Calculated properties

Formula	Symmetry	Functional	Formation energy [eV per atom]
GeInGaSe4	I-4m2, no. 119	PET-OMat-S (machine-learned potential)	-0.3